{"formula": "AlGaMn4(100)", "sg": "Cmmm", "case": "5.8 Å film", "xc": "DFT (r2SCAN)", "magnetic moment [μB per atom]": 2.3}
{"formula": "Sc2Ca2Sb2P(100)", "sg": "I4/mmm", "case": "4.8 Å film", "xc": "DFT (r2SCAN)", "average nearest-neighbor distance ⟨d_NN⟩ [angstrom]": 2.761, "film thickness measured between the outermost atomic centers [angstrom]": 3.580, "shortest interatomic distance d_min [angstrom]": 2.520}
{"formula": "CdAg2SiS4", "sg": "Pmn21", "case": "chlorine dopant on a sulfur site (Cl_S) (site 1 of 3), 1 in 16", "xc": "TM", "remark": "doubtful: it includes the strain energy of another functional's geometry", "substitution energy E_sub [eV]": 1.1}
{"formula": "CaSi3", "sg": "I4/mmm", "case": "As substituting for Si (site 2 of 2), 1 in 48", "xc": "GAM", "D(E) averaged from about 0.4 eV below to about 0.4 eV above E_F [states/eV per atom]": 0.335}